crystal; symmetry; functional; result
tetragonal Pd₇Zn; I4/mmm, no. 139; r2SCAN; ρλ product along the least favorable axis 12.1 ×10⁻¹⁶ Ω m²
C17H12FNO; P-1; r²SCAN+rVV10; electron effective mass m* 6.10 m₀
trigonal LiYMo₃O₈; P3m1, no. 156; r2SCAN; mean atomic spin moment of molybdenum including its induced spin density 1.53 Bohr magnetons
tetragonal Li₂BaBe₄O₆; P4/ncc, no. 130; r²SCAN shifted to the HSE06 gap; "zero-frequency electronic refractive index 1.74; ion-clamped dielectric constant 3.03; refractive index at 589 nm 1.76; Δn (long-wavelength limit) 0.011; optical birefringence at 589 nm 0.011; Abbe value 68"
triclinic C₁₃H₄O₂S₅; P1̄, no. 2; r²SCAN+rVV10; "ΔE_hull 307 meV atom⁻¹; energy of cohesion 5.40 eV atom⁻¹; density ρ 1.88 g/cc"
orthorhombic FeGeOS; P2₁2₁2₁, no. 19; r2SCAN; "electron effective mass me* along the c direction 6.7 m₀; electron effective mass along a 13 m₀; electron effective mass along the b axis 13 m₀"
tetragonal ScTaIr₆; P4/mmm, no. 123; r2SCAN; "L* 77; CIELAB a* 1; colour coordinate b* -6; C* value in CIELAB color space 6"
Cs2KCl3; P-3m1; r²SCAN+rVV10; "electron eff. mass (ab plane) 0.42 m₀; electron effective mass me* along the c direction 0.45 m₀"
SmPd2As2; I4/mmm; r2SCAN; "avg. Bader vol. (Sm) 19.0 Å^3; avg. Bader vol. (Pd) 18.0 Å^3; avg. Bader vol. (As) 19.4 Å^3"
rhombohedral Bi₃Se₄; R3̄m, no. 166; r²SCAN+rVV10; ρλ product along the least favorable axis 55.8 ×10⁻¹⁶ Ω m²
tetragonal SrPt₂Zn₉; I4₁/amd, no. 141; r2SCAN; "Pt 5d electron count per atom (filled states) 9.4; platinum 5d band centre (filled states only, Fermi level at zero) -3.55 eV; Zn 3d electron count per atom (filled states) 10; zinc 3d band centre (filled states only, Fermi level at zero) -7.54 eV"
SrPd2Sn2; P4/nmm; r2SCAN; formation energy from the elements -0.75 eV atom⁻¹